Computed values

r2SCAN-L run on Ta2MoSi2C5 (space group P3m1, No. 156), substitutional Al impurity at the Si site (site 1 of 2), site fraction 1/8 finished: DOS within ~0.4 eV of EF = 0.404 states/eV per atom
HSE06 run on K4Ta3BiO12 (space group Im-3m, No. 229), substitutional Nb impurity at the Ta site, site fraction 1/6 finished: calculated largest eigenvalue gap in the neighborhood of the Fermi level = 2.254 eV, calculated gap between the highest occupied and lowest unoccupied levels = 2.254 eV
MACE-MPA-0 (machine-learned potential) run on FeZn2 (space group I4_1/amd, No. 141), (001) facet, film thickness 10.9 Å finished: E_surf = 1.59 J m⁻²
r2SCAN run on PbFAt, sheet finished: E_vac − E_CBM = 4.11 eV
mBEEF run on ScAl2 (space group P6/mmm), (11-20) surface, 6.7 Å film finished: electron work function = 4.39 eV
PBEsol run on SnGe3 (space group Cmcm, No. 63) finished: cell volume per atom = 25.7 A^3/atom
OFR2 run on Zr3AlN2 (space group P6_3/mmc, No. 194), substitutional O impurity at the N site, site fraction 1/12 (remark: doubtful: it includes the strain energy of another functional's geometry) finished: substitution energy E_sub = -1.33 eV
HSE06 run on Sc6InS4 (space group P2_1/m, No. 11) finished: DOS within ~0.4 eV of EF = 0.427 states/eV per atom
vdW-DF3-opt1 run on Ti5In2Sn (space group I4/mmm, No. 139), neutral missing Sn atom, 40-atom supercell, elemental reference states (remark: doubtful: it includes the strain energy of another functional's geometry) finished: energy of formation = 4.51 eV
r2SCAN run on CrAl, (110) film, about 11 Å thick (remark: doubtful) finished: DOS within ~0.2 eV of EF = 0.574 states/eV per atom, spin polarization near the Fermi level = 9.15 %, max. atomic spin moment ms = 3.364 μ_B
r2SCAN run on CaLa2CoBi (space group P2/m, No. 10), substitutional Sr impurity at the La site, site fraction 1/12 finished: a-axis length = 5.096 Å, cell parameter along the b axis = 5.174 Å, lattice parameter c = 5.577 Å, average bond length at the dopant site (2 nearest neighbors) = 2.900 Å, per-atom volume change ΔV/V0 = 0.839 %
HSE06 run on SrZrSe3 (space group Pnma, No. 62) finished: calculated band gap Eg = 0.90 eV
PBEsol run on La2Pd2Te (space group P4/mbm), (100) surface, 3.9 Å film finished: DOS within ~0.2 eV of EF = 0.466 states/eV per atom
PBEsol run on Na3Ca2BiO6 (space group Fddd), (001) surface, 5.0 Å film finished: ionization potential = 3.90 eV
r2SCAN run on Mg3Se2Te (space group Cc, No. 9), substitutional As impurity at the Te site, site fraction 1/8 finished: net μ_spin per cell = 1 μ_B, max. atomic spin moment ms = 0.417 μ_B
PET-OMAD-S (machine-learned potential) run on CaAuAgIn (space group F-43m), (110) surface, 7.3 Å film finished: E_surf = 0.67 J m⁻²
PET-OMat-S+D3(BJ) (machine-learned potential) run on Ru2Al3Ga (space group C2) finished: B0 = 177 GPa
PBEsol run on ScNi2Al (space group Fm-3m, No. 225) finished: cell volume per atom = 13.4 A^3/atom
r2SCAN run on LiNbO3-type ZnGeO3 (space group R3c), Hf substituting for Zn, 1 in 8 finished: a-axis length = 5.048 Å, lattice parameter c = 14.34 Å, average bond length at the dopant site (3 nearest neighbors) = 2.028 Å, per-atom volume change ΔV/V0 = 11.25 %
HSE06 run on Mg3La4Co2 (space group P2/m), neutral La vacancy (15-fold site), 36-atom cell finished: DOS within ~0.4 eV of EF = 0.684 states/eV per atom
PBEsol run on LaYSc2O8 (space group Cm, No. 8) finished: median photon energy of the optical transitions = 7.790 eV, ΔE_mix vs. Cm YScO4 and Cm LaScO4 = 12.37 meV atom⁻¹
PET-OMat-S (machine-learned potential) run on Ru2IrRhCo (space group C2/c, No. 15) finished: cell volume per atom = 13.4 A^3/atom
HSE03 run on Y3Sc2Sb3 (space group P6_3/mcm, No. 193), substitutional La impurity at the Y site, La doping level: 16.7% finished: DOS within ~0.4 eV of EF = 0.698 states/eV per atom
AM05 run on HfRhPtAl (space group I-4m2, No. 119), substitutional Si impurity at the Al site, site fraction 1/8 finished: DOS within ~0.4 eV of EF = 0.494 states/eV per atom